{"compound": "half-Heusler TiFeSb", "system": "double counting: fixed, bands: pbesol, kelvin: 600", "method": "PBEsol+DMFT at 600 K with a fixed double counting", "relative DMFT spectral weight of the magnetic ions at the poorer gap edge (taken as 0 for no gap or a gap set by a wide band) [%]": 0.00}
{"compound": "Ti2O3", "space_group": "Immm", "method": "r2SCAN meta-GGA", "maximum on-site magnetic moment [Bohr magnetons]": 0.33, "saturation magnetization [T]": 0.00}
{"compound": "Ag2TaSbO6", "space_group": "C2/c", "system": "(110) slab", "method": "r2SCAN meta-GGA", "surface energy σ [J m-2]": 0.81}
{"compound": "V3Tc2O10", "space_group": "P42/mnm", "method": "r2SCAN+U", "ρ [g/cm³]": 5.46}
{"compound": "Mn2ZnC", "space_group": "R-3m", "method": "r2SCAN meta-GGA", "remark": "the magnetic order is undecided", "maximum on-site magnetic moment [Bohr magnetons]": 2.46, "saturation magnetization [T]": 1.28, "magnitude of the spin polarisation P at the Fermi energy [%]": 38, "energy of the lowest non-ferromagnetic order relative to the ferromagnetic state [meV per magnetic atom]": 2}
{"compound": "V3Mn", "space_group": "R-3m", "system": "double counting: fixed, bands: pbesol, kelvin: 600", "method": "PBEsol+DMFT at 600 K with a fixed double counting, paramagnetic", "gap in the paramagnetic DMFT spectral function [eV]": 0.0, "m*/m_DFT from DMFT": 1.29, "linear specific-heat coefficient γ (DMFT, per f.u.) [mJ/(mol K²)]": 11.5, "largest dynamically screened local magnetic moment along a single axis in the paramagnetic phase (DMFT) [Bohr magnetons]": 0.28, "largest unscreened (instantaneous) local moment along one axis within DMFT [Bohr magnetons]": 2.02}
{"compound": "LaAlZrO5", "space_group": "P21/c", "method": "r2SCAN meta-GGA", "ρ [g/cm³]": 5.21, "energy relative to competing phases [meV per atom]": 139, "cohesive energy [eV per atom]": 6.95}
{"compound": "Zr3N4", "space_group": "C2/m", "method": "AFQMC on cohesion (against r2SCAN)", "AFQMC correction to the cohesive energy [eV per atom]": 0.22}
{"compound": "InOsO4", "space_group": "P21212", "method": "HSE06 hybrid DFT", "computed band-gap energy [eV]": 1.50}
{"compound": "Mn2Fe5GaN8", "space_group": "Cmm2", "method": "r2SCAN+DMFT at 600 K", "relative DMFT spectral weight of the magnetic ions at the poorer gap edge (taken as 0 for no gap or a gap set by a wide band) [%]": 0.00}
{"compound": "Ni2Pd11InTe4", "space_group": "P4/mmm", "method": "DFT (PBEsol)", "ρ [g/cm³]": 10.01, "energy relative to competing phases [meV per atom]": 41, "D(E_F) [per eV per atom]": 0.59}
{"compound": "Sr8Ru4WTeO24", "space_group": "C2/m", "system": "(001) slab", "method": "r2SCAN meta-GGA", "ionization energy [eV]": 4.18}
{"compound": "ClF", "space_group": "Cmc21", "method": "rev-vdW-DF2", "atomic volume [Å3/atom]": 20.6}
{"compound": "Cu2SnO4", "space_group": "I41/amd", "method": "HSE06 hybrid DFT", "maximum on-site magnetic moment [Bohr magnetons]": 0.75, "saturation magnetization [T]": 0.00, "energy of the lowest non-ferromagnetic order relative to the ferromagnetic state [meV per magnetic atom]": -10}
{"compound": "Nb5Co4Ge", "space_group": "C2/m", "method": "r2SCAN meta-GGA", "ΔE_f [eV per atom]": -0.15}
{"compound": "KIn3", "space_group": "I-4m2", "method": "r2SCAN meta-GGA", "ρ [g/cm³]": 4.63, "energy relative to competing phases [meV per atom]": 50, "cohesive energy [eV per atom]": 2.22}